First-principles data

crystal, symmetry, system, functional, remark, highest Γ-point phonon frequency [1/cm]
WO3, Pm-3m, "+1% biaxial strain in the (001) plane, other dimensions held", AM05, without LO-TO splitting, 565